Simulation summary

According to N12, PtPdZn4 (C2/m) (remark: doubtful: it includes the strain energy of another functional's geometry) has a ΔH_f of -0.4 eV/atom. When PbO2 (β, P42/mnm) is measured, the formation enthalpy is -66.12 kcal/mol (298 K). According to HSE06, PbO2 (Pnnm) (remark: doubtful: it includes the strain energy of another functional's geometry) has a ΔH_f of -0.7 eV/atom. According to PBEsol, Fe6Pt2PdNi (P4mm) has a ΔH_f of 0.0 eV/atom. At the r2SCAN level, LaUW2B8 (Amm2) (remark: doubtful) shows a ΔH_f of -0.5 eV/atom. According to PBEsol, GaAl7Sb8 (Pmm2) has a ΔH_f of -0.1 eV/atom. At the HSE06 level, FeCo4Pt (P6/mmm) (remark: doubtful: it includes the strain energy of another functional's geometry) shows a ΔH_f of -0.2 eV/atom. At the LAK level, Pb2Ta15O32 (R-3) (remark: doubtful: it includes the strain energy of another functional's geometry) shows a ΔH_f of -2.9 eV/atom. At the r2SCAN+D4 level, In2S2Se (R-3m) shows a ΔH_f of -0.7 eV/atom. According to PBEsol, Y4Sb3Bi (Pm-3m) has a ΔH_f of -1.2 eV/atom. According to HSE06, La2In (Pnma) (remark: doubtful: it includes the strain energy of another functional's geometry) has a ΔH_f of -0.5 eV/atom. According to PBEsol, Ni2AuInSb (P3m1) has a ΔH_f of -0.2 eV/atom. According to MACE-MPA-0+D3(BJ) (machine-learned potential), Sc2InGaO6 (R-3) has a ΔH_f of -2.7 eV/atom. At the r2SCAN+SOC level, Ta3WMo (C2/m) (remark: doubtful: it includes the strain energy of another functional's geometry) shows a ΔH_f of -0.1 eV/atom. According to r2SCAN, PbSnSe2 (P4/nmm) has a ΔH_f of -0.5 eV/atom. At the WC level, ScZrCoZn (F-43m) shows a ΔH_f of -0.3 eV/atom. According to LDA, PdPtNi2Si4 (Pm) has a ΔH_f of -0.6 eV/atom.